At the DFT (PBE) level, Ba3Ti2SnO9 (Cmmm) (biaxially strained by -1% in the (001) plane) (remark: doubtful) shows a hole mass (harmonic mean over directions) of 1.202 m_e.
According to DFT (PBE), Zn3As2O8 (C2/c) has a hole mass (harmonic mean over directions) of 4.897 m_e.
At the DFT (PBE) level, Ga3AlAs4 (P3m1) (at 4 GPa) shows a hole mass (harmonic mean over directions) of 0.140 m_e.
According to DFT (PBEsol), WMo3O12 (Pm) has a hole mass (harmonic mean over directions) of 1.719 m_e.
At the vdW-DF level, KLaSn2O6 (P4/mmm) (remark: doubtful) shows a hole mass (harmonic mean over directions) of 2.232 m_e.
According to DFT (PBE), BaSrTi2O6 (P4/mmm) (+1.5% [001] uniaxial strain, lateral dimensions fixed) (remark: doubtful) has a hole mass (harmonic mean over directions) of 1.181 m_e.
According to r2SCAN+D3(BJ), P-AuBr (biaxially strained by +2.4% in the (001) plane) has a hole mass (harmonic mean over directions) of 0.668 m_e, an energy relative to the unstrained cell of 2.320 meV/atom and a mean in-plane stress, positive in tension of 0.535 GPa.
According to optB88-vdW, SnGeSTe (R3m) (+1.12% shear deformation between [1-100] and [0001]) (remark: doubtful) has a hole mass (harmonic mean over directions) of 0.139 m_e.
According to DFT (PBEsol), CaMg3H8 (Immm) has a hole mass (harmonic mean over directions) of 0.808 m_e.
According to DFT (PBE), chalcopyrite BeSiN2 (+0.8% [001] uniaxial strain) (remark: doubtful) has a hole mass (harmonic mean over directions) of 0.686 m_e.
According to PBE+SOC, a 2D form of SiS2 has a hole mass (harmonic mean over directions) of 0.616 m_e.
According to PBEsol+D3, SnSSe (P3m1) (biaxially strained by -0.8% in the (0001) plane) (remark: doubtful: the gap is so narrow that the bands may be inverted) has a hole mass (harmonic mean over directions) of 0.564 m_e.
According to PBEsol+U, TiO2 (P42/nmc) (under 4 GPa) (remark: doubtful) has a hole mass (harmonic mean over directions) of 1.179 m_e. As measured, TiO2 (anatase, I41/amd) at ambient pressure has a hole mass of 0.8 m_e.
According to WC, Rb2CaH4 (I4/mmm) (-3% biaxial strain in the (110) plane, other dimensions held) has a hole mass (harmonic mean over directions) of 1.191 m_e, an energy relative to the unstrained cell of 5.858 meV/atom and a mean in-plane stress, positive in tension of -1.639 GPa.
According to DFT (LDA), MgSnGe2N4 (Cm) (remark: doubtful) has a hole mass (harmonic mean over directions) of 0.818 m_e.
According to DFT (r2SCAN), InGaO3 (Cm) (+1.6% [001] uniaxial strain) has a hole mass (harmonic mean over directions) of 1.952 m_e, an energy relative to the unstrained cell of 1.451 meV/atom and a uniaxial stress, positive in tension of 2.456 GPa.
According to PBE+U, Ag4OS (P-43m) has a hole mass (harmonic mean over directions) of 0.530 m_e.
At the PBE+D3(BJ) level, In8TeSSe6 (Cm) (biaxially strained by -1.6% in the (100) plane) shows a hole mass (harmonic mean over directions) of 0.181 m_e, an energy relative to the unstrained cell of 3.605 meV/atom and a mean in-plane stress, positive in tension of -1.243 GPa.
According to PBE+D3(BJ), Ga2Al2P3As (Pm) (+3.6% biaxial strain in the (100) plane) has a hole mass (harmonic mean over directions) of 0.232 m_e, an energy relative to the unstrained cell of 29.50 meV/atom and a mean in-plane stress, positive in tension of 5.908 GPa.
At the DFT (PBEsol) level, y-Y2Si2O7 (+2% [100] uniaxial strain) shows a hole mass (harmonic mean over directions) of 4.348 m_e, an energy relative to the unstrained cell of 1.652 meV/atom and a uniaxial stress, positive in tension of 2.179 GPa.
At the DFT (r2SCAN) level, SnZnO2 (P4mm) (remark: doubtful) shows a hole mass (harmonic mean over directions) of 1.115 m_e.
According to DFT (PBEsol), Zn2GeSiN4 (P21) (biaxially strained by -1.5% in the (001) plane) (remark: doubtful) has a hole mass (harmonic mean over directions) of 0.760 m_e.
At the DFT (r2SCAN) level, SnSi2GeO8 (P-1) shows a hole mass (harmonic mean over directions) of 1.366 m_e.
At the GLLB-SC level, zinc-blende ZnSe (F-43m) (+2.4% [110] uniaxial strain, lateral dimensions fixed) shows a hole mass (harmonic mean over directions) of 0.271 m_e. Experiment gives unstrained ZnSe (zincblende, F-43m) a hole mass of 0.6 m_e (300 K).